HSE06@PBE run on CdO, film, in (10-10) orientation,, ~12 Å thick finished: calculated E_g (direct) = 1.049 eV
DFT-PBEsol run on L11 PtCu in No. 166 finished: average DOS within approximately ±0.4 eV of the Fermi level = 0.514 states/eV per atom
PBE+D3(BJ) run on Ta2SiS2 in No. 166, 2D sheet, 1 monolayer finished: mean distance to the closest neighbouring atom = 2.503 Å, distance between the outermost atomic planes = 5.914 Å, cell length a = 3.502 Å
DFT-PBE run on CsCl, film, in (110) orientation,, approximately 14 Å thick, with Br on the outermost Cl sites finished: ionisation energy = 5.16 eV